Compound & Space group & System & Theory & Result \\
\hline
beta-Si3N4 & P63/m & neutral H interstitial, 42-atom cell & GGA-PBE & max. displacement of host atoms 0.217 Å \\
nickel monosilicide (NiSi) & Pmmn, no. 59 & (1 0 0) face, 5.9 Å film & GGA-PBEsol & average DOS within approximately ±0.2 eV of the Fermi level 0.367 states/eV per atom \\